formula	system	functional	remark	result
a-InZnO (In:Zn = 2:1)	O atom (bonded to 2 In and 2 Zn; 2.74 Å from the defect) at an O vacancy with one H 4.4 Å away (charge -1; as H on metal; the missing O was bonded to 2 In and 2 Zn; the metals nearest to the vacant site are In at 1.8 Å, In at 2.0 Å, Zn at 2.2 Å, Zn at 3.2 Å and In at 3.5 Å)	LAK on r2SCAN geometries	such values missed their lab check; a learned potential made the glass; the structure isn't a minimum in HSE06; it may ionize in a larger cell; metals trap two of the electrons, and in HSE06 such forms are almost never as stable as charge +1	C_Q(¹⁷O) -1.73 MHz
amorphous In-Ga-Zn-O (In:Ga:Zn = 2:3:1)	O atom (bonded to 3 Ga; 2.81 Å from the defect) at interstitial H (charge -1; as a hydroxyl; nearest metals Zn at 2.4 Å, Zn at 2.5 Å, In at 2.6 Å, Ga at 2.9 Å and Ga at 3.3 Å)	DFT-r2SCAN	such values missed their lab check; a learned potential made the glass; metals trap two of the electrons, and in HSE06 such forms are almost never as stable as charge +1; includes a lasting rearrangement of the glass	C_Q(¹⁷O) 5.16 MHz; EFG asymmetry parameter η 0.38
a-InGaO (In:Ga = 1:1)	O atom (bonded to 1 In and 3 Ga; 3.52 Å from the defect) at interstitial H (charge -1; as a hydroxyl; nearest metals Ga at 2.4 Å, In at 2.7 Å, In at 2.8 Å, Ga at 3.0 Å and Ga at 3.1 Å)	DFT-r2SCAN	such values missed their lab check; a learned potential made the glass; it may ionize in a larger cell; metals trap two of the electrons, and in HSE06 such forms are almost never as stable as charge +1; the sign means little, as η is near 1	C_Q(¹⁷O) -3.64 MHz; EFG asymmetry parameter η 0.94
amorphous Ga-Zn oxide (Ga:Zn = 1:2)	O atom (of a hydroxyl; neighbours Zn at 2.06 Å (which has 4 O), Zn at 2.08 Å (4 O), Zn at 2.08 Å (4 O); H at 0.968 Å; 0.97 Å from the defect) at interstitial H (charge -1; as a hydroxyl; nearest metals Zn at 2.4 Å, Zn at 2.6 Å, Zn at 2.6 Å, Zn at 2.6 Å and Zn at 2.7 Å)	DFT-r2SCAN	such values missed their lab check; a learned potential made the glass; metals trap two of the electrons, and in HSE06 such forms are almost never as stable as charge +1; includes a lasting rearrangement of the glass	C_Q(¹⁷O) -6.77 MHz; EFG asymmetry parameter η 0.51
amorphous In-Ga-Zn-O (In:Ga:Zn = 5:1:3)	O atom (bonded to 3 In and 1 Zn at 2.00 to 2.37 Å), defect-free, quenched sample 5	LAK on r2SCAN geometries	such values missed their lab check; a learned potential made the glass	C_Q(¹⁷O) 1.08 MHz
amorphous In-Ga-Zn oxide (In:Ga:Zn = 1:4:1)	O atom (bonded to 1 In, 2 Ga and 1 Zn; 2.73 Å from the defect) at an O vacancy (charge 0; the missing O was bonded to 1 In, 1 Ga and 1 Zn; nearest metals In at 2.3 Å, Zn at 2.3 Å, Ga at 2.6 Å, Ga at 2.6 Å and Zn at 3.2 Å)	HSE06 on r2SCAN geometries	such values missed their lab check; a learned potential made the glass; it may ionize in a larger cell; includes a lasting rearrangement of the glass	C_Q(¹⁷O) -1.98 MHz
a-InGaO (In:Ga = 1:2)	O atom (bonded to 1 In and 2 Ga; 3.28 Å from the defect) at interstitial H (charge +1; as a hydroxyl; nearest metals Ga at 2.3 Å, Ga at 2.5 Å, Ga at 2.6 Å, In at 2.8 Å and In at 2.9 Å)	LAK on r2SCAN geometries	such values missed their lab check; a learned potential made the glass	C_Q(¹⁷O) 4.42 MHz
amorphous In-Ga-Zn-O (In:Ga:Zn = 3:2:1)	O atom (bonded to 2 In and 1 Ga at 1.85 to 2.10 Å), defect-free, quenched sample 4	LAK on r2SCAN geometries	such values missed their lab check; a learned potential made the glass	C_Q(¹⁷O) 5.31 MHz
a-GaZnO (Ga:Zn = 5:1)	O atom (bonded to 3 Ga; 3.21 Å from the defect) (the higher in coupling of 2 such) at an O vacancy (charge 0; the missing O was bonded to 3 Ga; nearest metals Ga at 1.6 Å, Ga at 1.6 Å, Ga at 2.9 Å, Zn at 3.7 Å and Ga at 3.7 Å)	HSE06 on r2SCAN geometries	such values missed their lab check; a learned potential made the glass	C_Q(¹⁷O) 6.05 MHz
amorphous In2O3	O atom (of a hydroxyl; neighbours In at 2.08 Å (which has 4 O), In at 2.31 Å (5 O); H at 0.968 Å; 0.97 Å from the defect) at interstitial H (charge -1; as a hydroxyl; nearest metals In at 2.7 Å, In at 2.8 Å, In at 2.9 Å, In at 3.2 Å and In at 3.7 Å)	LAK on r2SCAN geometries	such values missed their lab check; a learned potential made the glass; metals trap two of the electrons, and in HSE06 such forms are almost never as stable as charge +1	C_Q(¹⁷O) -6.51 MHz; EFG asymmetry parameter η 0.51
amorphous Ga-Zn oxide (Ga:Zn = 2:1)	O atom (bonded to 2 Ga and 1 Zn; 3.38 Å from the defect) at interstitial H (charge -1; as H on metal; nearest metals Ga at 1.5 Å, Ga at 3.3 Å, Zn at 3.3 Å, Ga at 3.3 Å and Ga at 3.4 Å)	DFT-r2SCAN	such values missed their lab check; a learned potential made the glass; usually not the lowest form at this charge; includes a lasting rearrangement of the glass	C_Q(¹⁷O) 5.63 MHz; EFG asymmetry parameter η 0.42
amorphous In-Ga oxide (In:Ga = 2:1)	O atom (bonded to 3 In and 1 Ga; 3.35 Å from the defect) at an O vacancy (charge +2; the missing O was bonded to 4 In; nearest metals In at 2.1 Å, In at 2.2 Å, In at 2.4 Å, In at 2.7 Å and In at 3.2 Å)	LAK on r2SCAN geometries	such values missed their lab check; a learned potential made the glass	C_Q(¹⁷O) 1.62 MHz
amorphous In-Zn oxide (In:Zn = 1:2)	O atom (bonded to 2 In and 2 Zn; 2.86 Å from the defect) at an O vacancy holding one H (charge +1; as H on metal; the missing O was bonded to 1 In and 3 Zn; nearest metals Zn at 1.9 Å, Zn at 1.9 Å, In at 2.4 Å, Zn at 2.8 Å and In at 3.0 Å)	HSE06 on r2SCAN geometries	such values missed their lab check; a learned potential made the glass; includes a lasting rearrangement of the glass	C_Q(¹⁷O) -3.29 MHz
a-GaZnO (Ga:Zn = 1:5)	O atom (of a hydroxyl; neighbours Zn at 2.02 Å (which has 4 O), Zn at 2.06 Å (4 O), Zn at 2.07 Å (2 O); H at 1.017 Å; 1.02 Å from the defect) at interstitial H (charge -1; as a hydroxyl; nearest metals Zn at 2.5 Å, Zn at 2.5 Å, Zn at 2.6 Å, Zn at 2.6 Å and Zn at 2.9 Å)	DFT-r2SCAN	such values missed their lab check; a learned potential made the glass; it may ionize in a larger cell; metals trap two of the electrons, and in HSE06 such forms are almost never as stable as charge +1; includes a lasting rearrangement of the glass; the sign means little, as η is near 1	C_Q(¹⁷O) 2.66 MHz; EFG asymmetry parameter η 0.90
a-InGaO (In:Ga = 3:1)	O atom (bonded to 3 In; 2.62 Å from the defect) at an O vacancy holding one H (charge +1; as H on metal; the missing O was bonded to 4 In; nearest metals In at 2.2 Å, In at 2.3 Å, In at 2.3 Å, In at 2.4 Å and In at 3.6 Å)	LAK on r2SCAN geometries	such values missed their lab check; a learned potential made the glass	C_Q(¹⁷O) 4.98 MHz
a-InGaZnO4 (cooling rate 270 K/ps)	O atom (bonded to 2 Ga and 1 Zn; 3.62 Å from the defect) at an O vacancy with one H 3.5 Å away (charge -1; as H on metal; the missing O was bonded to 1 In and 3 Zn; the metals nearest to the vacant site are In at 1.6 Å, In at 1.8 Å, Zn at 2.0 Å, Zn at 3.6 Å and In at 3.9 Å)	HSE06 on r2SCAN geometries	such values missed their lab check; a learned potential made the glass; metals trap two of the electrons, and in HSE06 such forms are almost never as stable as charge +1; includes a lasting rearrangement of the glass	C_Q(¹⁷O) 3.81 MHz